First-principles data

fluorine substituting for oxygen in amorphous InGaZnO4 with a low density of 5.53 g/cm³, charge -1, as a fluoride ion, with two electrons trapped near it, with F bonded to Ga at 1.86 Å, In at 2.32 Å, In at 2.62 Å; r2SCAN (remark: a learned potential made the glass; a lower form of another sort isn't counted); highest harmonic wavenumber of the defect's atoms, with the host held 451 cm-1; Bader charge of that F -0.81 e